crystal; space group; system; functional; remark; γ_surf [J m-2]
Co1 Fe1 Ni1; I4mm; (100) surface plane, 6.1 Å film; DFT-r2SCAN; doubtful: it includes the strain energy of another functional's geometry; 2.50